{"compound": "LiMoO2", "space_group": "R-3m", "method": "r2SCAN+U", "mass density [g/cm³]": 5.51, "energy relative to competing phases [meV atom⁻¹]": -32}
{"compound": "Sr3La2Bi2Sc2O7", "space_group": "I4/mmm", "method": "r2SCAN", "reflectance difference between polarizations at 633 nm [points]": 5, "⟨ε2^inter⟩ (λ = 800–2500 nm)": 0.2, "volume-normalized absorption cross-section of a small spherical particle in water, averaged over λ = 700–1350 nm [μm² per μm³]": 31.2, "volume-normalized absorption cross-section of a small spherical particle in water, averaged over λ = 400–700 nm [μm² per μm³]": 3.0}
{"compound": "BiAl2S4", "space_group": "P4/nnc", "method": "r2SCAN+rVV10", "atomic volume [Å^3/atom]": 24.0}
{"compound": "Ti3Zn4Al5", "space_group": "Pmmm", "method": "PBEsol", "shear modulus [GPa]": 85, "Young's modulus of elasticity [GPa]": 205}
{"compound": "Mg(OH)Br", "space_group": "P3m1", "method": "HSE06+D3", "atomic volume [Å^3/atom]": 13.6}
{"compound": "KLaCd2Te2S2", "space_group": "P-3m1", "method": "r2SCAN+rVV10", "calculated smallest direct band-gap energy Eg,dir [eV]": 2.08}
{"compound": "AcTa2O6", "space_group": "P4/mmm", "method": "r2SCAN+rVV10, from the Fermi surface", "average plasma frequency [eV]": 3.11}
{"compound": "Na2Zn17", "space_group": "R-3m", "method": "PBEsol", "heat of formation [eV atom⁻¹]": -0.02}
{"compound": "Fe2Pt3", "space_group": "Fdd2", "method": "r2SCAN", "atomic volume [Å^3/atom]": 14.5}
{"compound": "OsTe3", "space_group": "Pnnm", "method": "r2SCAN+rVV10", "mass density [g/cm³]": 9.19, "energy relative to competing phases [meV atom⁻¹]": 71, "cohesive energy [eV atom⁻¹]": 4.07, "DOS(EF) [per eV per atom]": 0.38}
{"compound": "PbTeO3", "space_group": "P41", "method": "r2SCAN", "mass density [g/cm³]": 7.19, "energy relative to competing phases [meV atom⁻¹]": 14, "cohesive energy [eV atom⁻¹]": 3.93, "experiment": "PbTeO3 (monoclinic): density 7.282 g/cm³ (X-ray density)"}
{"compound": "MgAlSiAs3", "space_group": "C2221", "system": "temperature: 300", "method": "Boltzmann equation in r2SCAN", "average lattice thermal conductivity at 300 K (r2SCAN) [W/mK]": 27.3, "300 K lattice thermal conductivity (LTC) in the lowest-κ direction from r2SCAN Boltzmann transport calculations [W/mK]": 23.45, "anisotropy factor κ_lat(max)/κ_lat(min) at T = 300 K from the BTE with the r2SCAN meta-GGA": 1.30, "average frequency-normalised phonon linewidth at 300 K (Boltzmann transport, r2SCAN) [%]": 0.44, "off-diagonal fraction κOD/κL at 300 K (BTE, r2SCAN) [%]": 0.37}
{"compound": "ZrPdPt2", "space_group": "Cmcm", "method": "r2SCAN", "resistivity ρ at 300 K [μΩ cm]": 15.6}
{"compound": "Ba4Bi2Cd2O10(O2)", "space_group": "P1", "method": "r2SCAN+rVV10", "bulk modulus K [GPa]": 98}
{"compound": "HfB", "space_group": "Cmcm", "method": "anisotropic Eliashberg theory in r2SCAN", "superconducting transition temperature from anisotropic Eliashberg theory with the r2SCAN functional [K]": 0.3, "experiment": "HfB (phase not stated): superconducting temperature 3.1 K"}
{"compound": "MgBeSe2", "space_group": "R3m", "method": "r2SCAN+rVV10", "heat of formation [eV atom⁻¹]": -1.09}
{"compound": "Al5AsP4", "space_group": "I-4", "method": "HSE06", "calculated bandgap [eV]": 2.22}
{"compound": "CaTe", "space_group": "P63/mmc", "method": "r2SCAN", "εs": 7.8}
{"compound": "YFeB2", "space_group": "Pnma", "method": "r2SCAN", "mass density [g/cm³]": 5.84, "energy relative to competing phases [meV atom⁻¹]": 61, "cohesive energy [eV atom⁻¹]": 5.71, "DOS(EF) [per eV per atom]": 0.27}
{"compound": "Y4N3S", "space_group": "R-3m", "method": "r2SCAN+rVV10", "atomic volume [Å^3/atom]": 16.0}
{"compound": "NiSi4P3", "space_group": "R3m", "system": "spin-orbit: if heavy", "method": "r2SCAN", "ωln [meV]": 23.2, "product λ⟨ω²⟩ of EPC constant and mean square phonon frequency in r2SCAN, with any SOC correction [meV²]": 184}
{"compound": "Pd4CdSi3", "space_group": "Pmn21", "method": "r2SCAN", "shear modulus [GPa]": 43, "Young's modulus of elasticity [GPa]": 118}
{"compound": "Ti3Pd2InO", "space_group": "Fd-3m", "method": "PBEsol", "atomic volume [Å^3/atom]": 14.5}
{"compound": "HgCd2ZnSe4", "space_group": "Pmn21", "method": "HSE06", "calculated smallest direct band-gap energy Eg,dir [eV]": 1.28}